DFT results

substitutional B on Ge site 3 of plane 4, with 3 Ge and 1 Si nearest neighbors, in sample 3 of an amorphous Ti0.50(Si,Ge)0.50 contact to Si0.5Ge0.5 by a tunnelling model on HSE06 with spin–orbit coupling => log₁₀(ρ_c in Ω·cm²) -9.34
In for Si in plane 2 (site 4, with 1 Ti and 4 Si as neighbours) at a contact of amorphous Ti0.50Si0.50 on Si, sample 19 by a tunnelling model on HSE06 with spin–orbit coupling => log₁₀(ρ_c in Ω·cm²) -9.05
sample 2 of the As-doped amorphous Ti0.50(Si,Ge)0.50 contact on Si0.5Ge0.5 (dopant replacing Si at film site 3, next to 7 Ti and 2 Si) by a tunnelling model on HSE06 with spin–orbit coupling => log₁₀(ρ_c in Ω·cm²) -8.96